DFT results

Calculations on PbGe5 (C2/m) (-1.5% [100] uniaxial strain) with GGA-PBEsol yield a volume of 25.5 Å³/atom.